* NiTi2O5 (Cmcm): PBEsol+DMFT largest lasting moment of a d shell in the paramagnet 1.852 μB, largest instantaneous moment of a d shell 1.897 μB
* Sr2PtNiO6 (11-20) surface (R-3), 5.6 Å film: PBEsol+DMFT largest lasting moment of a d shell in the paramagnet 0.055 μB, largest instantaneous moment of a d shell 1.254 μB
* V8N (P4_2/mnm): PBEsol+DMFT largest lasting moment of a d shell in the paramagnet 0.234 μB, largest instantaneous moment of a d shell 1.908 μB, mass enhancement of the quasiparticles 1.343
* Mn4FePt3 (Pmmm): PBEsol+DMFT largest lasting moment of a d shell in the paramagnet 3.787 μB, largest instantaneous moment of a d shell 3.910 μB